First-principles data

formula; system; method; remark; shortest bond length Ta-N [Å]; longest bond length Ta-N [Å]; bond length Ta-C (to the adsorbate) [Å]
bare cubic TaN(100), distorted; "surface Ta atom (bonded to 5 N, and to C of the adsorbate; 0.6 Å below the adsorbate-free surface's top heavy atom; one of 2 alike) beside intact adsorbed CoCp2, coverage 0.65 per nm²"; r2SCAN+rVV10; "the thin slab distorts; the surface is metastable, as it has a lower form; partly dissociated, with a bond stretched by over 18%"; 2.19; 2.29; 2.36